First-principles data

Zr2N2Te [P63/mmc] by r2SCAN+rVV10 → density of states within about 0.2 eV of the Fermi level 0.089 states/eV per atom